Calculated properties

the reaction 5 TiF4(g) + 13 SiH3CH3(g) → Ti5Si3(s) + 10 SiH2F2(g) + 3 H2(g) + 13 CH4(g)
functional: rev-vdW-DF2
remark: this method missed its lab check, putting depositions too far uphill
E_elec(products) − E_elec(reactants): -6.22 eV
Gibbs reaction energy at 200 °C, all gases at 1 bar each: -9.07 eV
Gibbs reaction energy at 300 °C, all gases at 1 bar each: -9.80 eV
Gibbs reaction energy at 400 °C, all gases at 1 bar each: -10.54 eV